Relaxed structures from a DFT study of Mg on Al's site next to N on O's site in LaAlO3 (R-3c)

They can include metastable forms, forms that only their symmetry keeps from distorting, and reference structures, such as a clean host or a free molecule. Many lattices were held, and may come from another functional. Learned potentials proposed many of the starting structures, and made any amorphous part.

A supercell with the defect (15 Al, 16 La, 1 Mg, 1 N and 47 O atoms, charge +2), relaxed in r2SCAN:
80
Lattice="0 -6.1994 8.7408 -5.3688 3.0997 8.7408 -5.3688 -3.0997 -8.7408" pbc="T T T"
La -5.124 -2.959 -5.358
O -5.231 -4.678 -3.275
O -6.767 -2.482 -3.329
O -4.033 -2.214 -3.241
Al -5.384 -3.117 -2.187
La -2.734 -1.574 -1.197
O -5.551 -1.541 -1.151
La -5.361 -6.222 -1.051
O -6.665 -3.987 -1.097
O -3.983 -3.76 -1.08
La -8.05 -1.534 -1.097
Al -5.391 -0.012 -0.01
La -5.519 -3.189 1.034
O -2.421 -3.086 0.998
O -4.21 -1.015 1.048
O -6.857 -0.666 1.03
O -5.211 -7.664 1.131
O -6.78 -5.501 1.076
O -4.08 -5.247 1.139
O -7.977 -3.125 1.1
O -9.548 -0.964 1.25
Al -3.029 -1.838 2.035
Al -5.368 -6.185 2.208
Al -8.066 -1.564 2.2
N -1.833 -0.47 2.304
O -1.346 -1.695 3.015
O -6.61 -2.214 3.229
O -2.87 0.069 3.194
O -6.656 -7.071 3.27
O -3.937 -6.865 3.324
La -2.685 -4.763 3.308
La -8.028 -4.653 3.307
O -5.533 -4.671 3.303
O -3.934 -2.558 3.311
O -8.059 0.03 3.282
La -5.476 0.018 3.267
O -9.288 -2.444 3.38
Al -8.01 -7.674 4.398
Al -5.376 -3.12 4.373
Al -10.61 -3.156 4.476
O -1.444 -3.684 5.362
O -5.209 -1.547 5.422
O -4.067 0.882 5.434
O -7.841 -6.2 5.488
La -5.365 -6.177 5.497
O -2.521 -6.19 5.483
O -9.471 -4.083 5.503
O -4.124 -4.023 5.492
O -6.805 -3.725 5.459
La -8.018 -1.56 5.498
La -2.694 -1.539 5.518
O -6.75 0.665 5.455
Al -8.023 -4.656 6.568
Al -2.702 -4.643 6.561
Al -5.379 -0.024 6.553
O -9.201 -5.58 7.628
O -6.586 -5.249 7.65
La -5.384 -3.108 7.638
O -2.83 -3.075 7.622
O -6.655 -0.976 7.586
O -3.967 -0.661 7.64
O -3.95 -5.56 7.687
O -1.346 -5.264 7.679
O -8.235 -3.11 7.659
O -5.615 1.47 7.688
Mg -10.667 -6.162 8.729
Al -8.049 -1.566 8.728
Al -2.707 -1.548 8.717
La -8.054 -4.646 9.788
La -2.706 -4.501 9.784
O -6.776 -2.479 9.821
O -4.082 -2.267 9.816
La -5.276 -0.047 9.797
O -5.213 -4.702 9.905
Al -5.371 -3.09 10.937
O -5.56 -1.401 11.951
O -6.617 -3.921 12.064
O -3.961 -3.676 12.074
Al -7.989 -4.621 13.132
La -5.343 -3.147 14.266

A supercell with the defect (15 Al, 16 La, 1 Mg, 1 N and 47 O atoms, charge +2), relaxed in HSE06:
80
Lattice="0 -6.1994 8.7408 -5.3688 3.0997 8.7408 -5.3688 -3.0997 -8.7408" pbc="T T T"
La -5.131 -2.948 -5.37
O -5.208 -4.684 -3.271
O -6.782 -2.505 -3.33
O -4.048 -2.201 -3.251
Al -5.384 -3.119 -2.192
La -2.741 -1.582 -1.206
O -5.569 -1.537 -1.162
La -5.364 -6.217 -1.051
O -6.652 -4.002 -1.094
O -3.969 -3.738 -1.083
La -8.04 -1.539 -1.105
Al -5.388 -0.015 -0.01
La -5.527 -3.195 1.036
O -2.387 -3.082 0.995
O -4.233 -1.051 1.05
O -6.875 -0.65 1.017
O -5.181 -7.662 1.134
O -6.789 -5.52 1.071
O -4.09 -5.221 1.14
O -7.965 -3.129 1.104
O -9.568 -0.986 1.257
Al -3.029 -1.849 2.028
Al -5.365 -6.183 2.207
Al -8.071 -1.562 2.198
N -1.874 -0.45 2.329
O -1.364 -1.639 3.025
O -6.595 -2.191 3.223
O -2.895 0.081 3.197
O -6.644 -7.085 3.271
O -3.929 -6.848 3.327
La -2.68 -4.767 3.312
La -8.028 -4.651 3.311
O -5.559 -4.668 3.3
O -3.915 -2.585 3.31
O -8.076 0.035 3.272
La -5.485 0.017 3.265
O -9.274 -2.462 3.389
Al -8.011 -7.671 4.398
Al -5.374 -3.121 4.37
Al -10.609 -3.164 4.48
O -1.458 -3.665 5.353
O -5.181 -1.55 5.421
O -4.083 0.906 5.435
O -7.811 -6.201 5.49
La -5.362 -6.178 5.496
O -2.498 -6.196 5.49
O -9.488 -4.115 5.504
O -4.139 -4.051 5.494
O -6.821 -3.702 5.455
La -8.022 -1.559 5.497
La -2.694 -1.539 5.517
O -6.766 0.637 5.451
Al -8.022 -4.658 6.569
Al -2.699 -4.645 6.564
Al -5.38 -0.023 6.552
O -9.176 -5.606 7.633
O -6.565 -5.223 7.647
La -5.382 -3.105 7.632
O -2.855 -3.071 7.616
O -6.642 -1.002 7.582
O -3.956 -0.636 7.641
O -3.929 -5.583 7.699
O -1.327 -5.228 7.68
O -8.264 -3.11 7.658
O -5.646 1.472 7.681
Mg -10.661 -6.162 8.724
Al -8.048 -1.567 8.728
Al -2.709 -1.548 8.715
La -8.049 -4.646 9.78
La -2.709 -4.494 9.786
O -6.788 -2.504 9.82
O -4.092 -2.259 9.808
La -5.269 -0.049 9.793
O -5.19 -4.712 9.916
Al -5.37 -3.09 10.936
O -5.582 -1.389 11.939
O -6.603 -3.932 12.072
O -3.949 -3.643 12.078
Al -7.99 -4.623 13.129
La -5.344 -3.157 14.267

A supercell with the defect (15 Al, 16 La, 1 Mg, 1 N and 47 O atoms, charge +2), relaxed in PBEsol:
80
Lattice="0 -6.1994 8.7408 -5.3688 3.0997 8.7408 -5.3688 -3.0997 -8.7408" pbc="T T T"
La -5.126 -2.947 -5.367
O -5.214 -4.685 -3.267
O -6.79 -2.511 -3.329
O -4.05 -2.2 -3.252
Al -5.385 -3.118 -2.192
La -2.743 -1.583 -1.201
O -5.567 -1.53 -1.167
La -5.365 -6.216 -1.052
O -6.646 -4 -1.085
O -3.963 -3.734 -1.086
La -8.039 -1.537 -1.105
Al -5.389 -0.012 -0.009
La -5.527 -3.196 1.038
O -2.381 -3.085 0.993
O -6.89 -0.647 1.001
O -5.173 -7.663 1.131
O -6.794 -5.525 1.075
O -4.097 -5.216 1.139
O -7.966 -3.132 1.112
O -4.251 -1.059 1.063
O -9.583 -0.996 1.264
Al -3.025 -1.848 2.036
Al -5.365 -6.181 2.207
Al -8.069 -1.562 2.198
N -1.852 -0.44 2.306
O -1.337 -1.648 3.016
O -6.579 -2.18 3.214
O -2.895 0.083 3.182
O -6.635 -7.091 3.275
O -3.926 -6.843 3.326
La -2.678 -4.769 3.309
O -5.563 -4.664 3.299
La -8.03 -4.648 3.311
O -3.894 -2.592 3.336
O -8.07 0.043 3.262
La -5.483 0.02 3.264
O -9.258 -2.459 3.404
Al -8.012 -7.672 4.394
Al -5.375 -3.12 4.373
Al -10.617 -3.159 4.474
O -1.474 -3.665 5.339
O -6.838 -3.694 5.444
O -5.178 -1.553 5.427
O -4.092 0.901 5.418
O -7.811 -6.202 5.493
La -5.363 -6.181 5.495
O -2.498 -6.198 5.496
O -9.505 -4.126 5.512
O -4.157 -4.062 5.506
La -8.025 -1.556 5.499
La -2.695 -1.539 5.516
O -6.774 0.628 5.454
Al -5.38 -0.025 6.549
Al -8.024 -4.656 6.568
Al -2.7 -4.643 6.562
O -9.167 -5.616 7.647
O -6.553 -5.212 7.639
La -5.38 -3.103 7.632
O -2.854 -3.064 7.606
O -6.635 -1.006 7.588
O -3.949 -0.624 7.638
O -3.914 -5.584 7.716
O -1.315 -5.215 7.675
O -8.27 -3.11 7.655
O -5.654 1.478 7.675
Mg -10.67 -6.166 8.732
Al -8.049 -1.568 8.728
Al -2.709 -1.546 8.715
La -8.053 -4.647 9.779
La -2.708 -4.491 9.782
O -6.797 -2.512 9.823
O -4.099 -2.262 9.796
La -5.271 -0.048 9.788
O -5.191 -4.715 9.922
Al -5.37 -3.087 10.936
O -5.581 -1.383 11.926
O -6.593 -3.928 12.085
O -3.94 -3.636 12.073
Al -7.99 -4.622 13.131
La -5.347 -3.157 14.272

A supercell with the defect (15 Al, 16 La, 1 Mg, 1 N and 47 O atoms, charge +2), relaxed in RPBE:
80
Lattice="0 -6.1994 8.7408 -5.3688 3.0997 8.7408 -5.3688 -3.0997 -8.7408" pbc="T T T"
La -5.122 -2.95 -5.358
O -5.222 -4.68 -3.27
O -6.787 -2.507 -3.332
O -4.046 -2.198 -3.244
Al -5.386 -3.115 -2.188
La -2.738 -1.574 -1.187
O -5.569 -1.53 -1.163
La -5.367 -6.22 -1.052
O -6.649 -3.997 -1.087
O -3.969 -3.736 -1.083
La -8.049 -1.535 -1.099
Al -5.393 -0.01 -0.009
La -5.52 -3.191 1.037
O -2.399 -3.087 0.999
O -6.883 -0.65 1.008
O -5.188 -7.663 1.133
O -6.794 -5.52 1.078
O -4.095 -5.223 1.138
O -7.97 -3.129 1.111
O -4.235 -1.044 1.054
O -9.576 -0.987 1.265
Al -3.025 -1.837 2.042
Al -5.367 -6.181 2.208
Al -8.067 -1.562 2.2
N -1.803 -0.469 2.261
O -1.309 -1.69 2.998
O -6.58 -2.184 3.215
O -2.866 0.065 3.152
O -6.637 -7.085 3.278
O -3.925 -6.845 3.324
La -2.679 -4.761 3.306
O -5.553 -4.662 3.298
La -8.032 -4.649 3.308
O -3.898 -2.576 3.34
O -8.065 0.04 3.271
La -5.475 0.021 3.265
O -9.259 -2.456 3.403
Al -8.01 -7.674 4.392
Al -5.378 -3.118 4.375
Al -10.619 -3.154 4.471
O -1.471 -3.668 5.341
O -6.837 -3.702 5.444
O -5.19 -1.553 5.429
O -4.086 0.888 5.41
O -7.824 -6.204 5.494
La -5.365 -6.179 5.495
O -2.503 -6.192 5.494
O -9.506 -4.117 5.512
O -4.153 -4.052 5.504
La -8.025 -1.554 5.501
La -2.695 -1.538 5.514
O -6.767 0.64 5.459
Al -8.029 -4.656 6.57
Al -2.702 -4.642 6.56
Al -5.381 -0.025 6.552
O -9.184 -5.607 7.647
O -6.565 -5.216 7.642
La -5.383 -3.103 7.635
O -2.846 -3.065 7.607
O -6.64 -0.997 7.594
O -3.952 -0.63 7.635
O -3.925 -5.576 7.71
O -1.328 -5.234 7.68
O -8.266 -3.107 7.655
O -5.644 1.476 7.685
Mg -10.68 -6.168 8.744
Al -8.052 -1.566 8.73
Al -2.708 -1.544 8.716
La -8.058 -4.646 9.786
La -2.709 -4.497 9.779
O -6.796 -2.505 9.825
O -4.098 -2.262 9.799
La -5.279 -0.045 9.793
O -5.198 -4.713 9.919
Al -5.371 -3.088 10.936
O -5.573 -1.388 11.932
O -6.595 -3.926 12.083
O -3.941 -3.654 12.068
Al -7.988 -4.618 13.136
La -5.347 -3.152 14.273
